## Mg2CoH6 in Fm-3m, cubic
r²SCAN, from the Fermi surface results
⟨ħω_p⟩: 3.39 eV

## Sc4NbN5 in I4/m, tetragonal
r²SCAN, from the Fermi surface results
⟨ħω_p⟩: 4.77 eV